Simulation summary

Crystal, Symmetry, Case, Functional, Remark, Result
BiCaO2I, "I4mm, No. 107", "(1 0 0) facet, 4.0 Å slab", HSE06, -, conduction band minimum below the vacuum level 2.69 eV
4Hb-tantalum disulfide, -, "Mg substituting for Ta (site 1 of 2), 1 in every 12 substituted", r²SCAN, -, density of states N(E) averaged over approximately E_F ± 0.4 eV 0.434 states/eV per atom
La8Ag2Al, C2/m, "(110) surface, 4.9 Å film", PET-OMAD-S (machine-learned potential), -, surface energy γ 0.68 J/m^2
In3N2P, "Cc, No. 9", "Ge substituting for P, 1 in every 6 substituted", HSE06, doubtful, net spin magnetisation per cell 0.000 μB; maximum local spin moment 0.000 μB
Al2BiLaO6, "Imm2, No. 44", -, HSE06, -, computed maximum bandgap in the neighbourhood of the Fermi energy 4.785 eV; computed ε(lowest unoccupied) − ε(highest occupied) 4.785 eV
Ag4Ti, "I4/m, No. 87", -, HSE06, "doubtful: the average over energy may be far from the value at the Fermi level itself, and can even change the other way", density of states N(E) averaged over approximately E_F ± 0.2 eV 0.462 states/eV per atom
Zn4Cu3Ag, "P4/mmm, No. 123", "neutral Ag-on-Cu antisite defect (site 2 of 3), calculated in a cell of 32 atoms", r²SCAN+SOC, -, density of states N(E) averaged over approximately E_F ± 0.4 eV 0.238 states/eV per atom
V2CuAl, P4/mmm, -, r²SCAN, -, unit-cell parameter a 3.543 Å; unit cell dimension c 4.163 Å
Sn2CdPbSe4, "Pm, No. 6", "neutral Sn vacancy (site 1 of 2), 32-atom supercell, elemental reference states", LDA, doubtful: it includes the strain energy of another functional's geometry, formation energy 1.47 eV
PbSn2Nb3Zr3, "P-62m, No. 189", -, PET-OMat-S (machine-learned potential), -, "elastic modulus C44 60.21 GPa; highest Γ-point phonon frequency of the simulation cell 226.3 1/cm; ν (Hill average) 0.359; speed of sound (longitudinal, polycrystalline) 4.614 km s⁻¹; transverse elastic wave velocity in the polycrystal 2.165 km s⁻¹; Debye characteristic temperature from elastic data 259.9 K"
Li4Cs2AsSb, "Pmm2, No. 25", "Zn substituting for Li (next to 1 As, 3 Li and 2 Sb), 1 in every 16 substituted", r²SCAN+rVV10, -, net spin magnetisation per cell 1 μB; maximum local spin moment 0.151 μB
GaZn2AgS4, -, "(100) surface slab, t_film ≈ 11 Å, surface ∥ parent {110}_tet, O replacing the outermost S", HISS+SOC, -, computed band gap 3.62 eV
GaZn4Y, "Cmmm, No. 65", -, rMS-RPBEl, -, density of states N(E) averaged over approximately E_F ± 0.4 eV 0.288 states/eV per atom
In2CuAgTe4, "I-42m, No. 121", -, SOGGA, -, ΔE_f -0.18 eV per atom
stannite CZTS, -, "Pb substituting for Cu, 1 in every 10 substituted", r²SCAN, -, substitution energy E_sub 1.71 eV
TlSe-type GaInTe2, -, "Zn substituting for In, 25% Zn doping", HSE06, -, computed ε(lowest unoccupied) − ε(highest occupied) 0.000 eV